Computed values

Q: What does PBEsol give for Mn3Fe2Ni5 (P4/mmm) (+1.5% biaxial strain in the (001) plane)?
A: The average DOS within approximately ±0.2 eV of the Fermi level is 0.883 states/eV per atom, the spin polarization near the Fermi level is -56.67 % and the largest atomic spin magnetic moment is 3.532 μ_B.

Q: What does WC give for PbCdMnFe (P4mm) (pressurized to 6 GPa)?
A: The average DOS within approximately ±0.2 eV of the Fermi level is 0.868 states/eV per atom, the average electron speed at the Fermi level is 2.774 10⁵ m/s, the spin polarization near the Fermi level is -53.85 % and the largest atomic spin magnetic moment is 3.369 μ_B.

Task: estimate the LDA result for antiperovskite InLu3N.
Answer: average DOS within approximately ±0.2 eV of the Fermi level 0.345 states/eV per atom

Q: What does r²SCAN give for BiFeSrPbO6 (F-43m) (pressurized to 4 GPa)?
A: The average DOS within approximately ±0.2 eV of the Fermi level is 0.105 states/eV per atom, the spin polarization near the Fermi level is 35.93 % and the largest atomic spin magnetic moment is 2.835 μ_B.

Task: estimate the optB88-vdW result for TiN (using the ZrN cell parameters).
Answer: average DOS within approximately ±0.2 eV of the Fermi level 0.621 states/eV per atom and average electron speed at the Fermi level 5.186 10⁵ m/s

Q: What does LDA give for rock-salt YP?
A: The average DOS within approximately ±0.2 eV of the Fermi level is 0.117 states/eV per atom.

Q: What does PW91 give for MoNi (P4/mmm)?
A: The average DOS within approximately ±0.2 eV of the Fermi level is 1.052 states/eV per atom and the average electron speed at the Fermi level is 3.936 10⁵ m/s.

Task: estimate the PBE result for SiSn (I-4m2).
Answer: average DOS within approximately ±0.2 eV of the Fermi level 0.418 states/eV per atom and average electron speed at the Fermi level 12.23 10⁵ m/s

Task: estimate the PBEsol result for V2Hf3N5 (Immm) (using the Ti3V2N5 cell parameters).
Answer: average DOS within approximately ±0.2 eV of the Fermi level 0.584 states/eV per atom

Q: What does PBE give for LuNbO2Se2 (P-4m2) (at 4 GPa) (remark: doubtful)?
A: The average DOS within approximately ±0.2 eV of the Fermi level is 0.257 states/eV per atom.

Task: estimate the PBEsol result for NiAs-type CrTe (P63/mmc) (ε_biax = -3% in the (0001) plane, all other strains zero).
Answer: average DOS within approximately ±0.2 eV of the Fermi level 0.739 states/eV per atom, average electron speed at the Fermi level 3.566 10⁵ m/s, spin polarization near the Fermi level 15.56 %, largest atomic spin magnetic moment 2.762 μ_B, strain energy Es 18.14 meV per atom and mean in-plane normal stress in the tension-positive convention -4.302 GPa
In experiments on unstrained CrTe (NiAs type, P63/mmc), the ordered moment is 2.45 μB (for Cr).

Task: estimate the PBE result for SnEuNAs (P3m1) (remark: doubtful).
Answer: average DOS within approximately ±0.2 eV of the Fermi level 0.745 states/eV per atom and spin polarization near the Fermi level 9.73 %

Q: What does PBE give for SnCdSSe (P4/mmm) (pressurized to 4 GPa)?
A: The average DOS within approximately ±0.2 eV of the Fermi level is 0.183 states/eV per atom and the average electron speed at the Fermi level is 7.469 10⁵ m/s.

Task: estimate the r²SCAN result for SnAu3Pd (P3m1).
Answer: average DOS within approximately ±0.2 eV of the Fermi level 0.400 states/eV per atom

Q: What does SCAN give for Cd3PAs (P-6m2)?
A: The average DOS within approximately ±0.2 eV of the Fermi level is 0.042 states/eV per atom.

Q: What does PBEsol give for FeRuSr2O6 (P4/mmm) (+0.75% uniaxial deformation along [110])?
A: The average DOS within approximately ±0.2 eV of the Fermi level is 0.430 states/eV per atom, the spin polarization near the Fermi level is 22.34 %, the largest atomic spin magnetic moment is 2.969 μ_B, the strain energy Es is 0.382 meV per atom and the uniaxial normal stress (compression negative) is 1.349 GPa.

Task: estimate the r2SCAN+rVV10 result for ZrTe2 (P63/mmc) (remark: doubtful).
Answer: average DOS within approximately ±0.2 eV of the Fermi level 0.227 states/eV per atom

Q: What does PBEsol+D3 give for rhombohedral Sb (+4.5% [0001]/[1-100] shear strain) (remark: doubtful: the k-mesh, or the interpolation on it, may be too coarse)?
A: The average DOS within approximately ±0.2 eV of the Fermi level is 0.110 states/eV per atom.

Task: estimate the PBEsol result for TiWSi2 (Pmc21) (+1% uniaxial deformation along [001]).
Answer: average DOS within approximately ±0.2 eV of the Fermi level 0.715 states/eV per atom, strain energy Es 0.718 meV per atom and uniaxial normal stress (compression negative) 1.670 GPa

Task: estimate the SCAN result for ordered Ta0.5Nb0.5C (Pmm2) (using the TaNbN2 cell parameters).
Answer: average DOS within approximately ±0.2 eV of the Fermi level 0.684 states/eV per atom and average electron speed at the Fermi level 4.140 10⁵ m/s

Q: What does PBEsol give for SnMn (P213)?
A: The average DOS within approximately ±0.2 eV of the Fermi level is 0.568 states/eV per atom, the spin polarization near the Fermi level is -29.60 % and the largest atomic spin magnetic moment is 2.397 μ_B.

Task: estimate the revTPSS result for PdCoSi2 (P21) (ε_biax = -4.5% in the (001) plane, all other strains zero).
Answer: average DOS within approximately ±0.2 eV of the Fermi level 0.362 states/eV per atom

Q: What does PBEsol give for VTaN2 (Imm2) (-1.5% uniaxial deformation along [010]) (remark: doubtful)?
A: The average DOS within approximately ±0.2 eV of the Fermi level is 0.106 states/eV per atom.

Task: estimate the PBE result for V4CN3 (Pm-3m).
Answer: average DOS within approximately ±0.2 eV of the Fermi level 0.782 states/eV per atom, VRH shear modulus G 171.6 GPa, aggregate Young's modulus Y (VRH) 435.6 GPa, elastic tensor component C11 589.1 GPa, elastic tensor component C12 176.9 GPa and elastic tensor component C44 151.8 GPa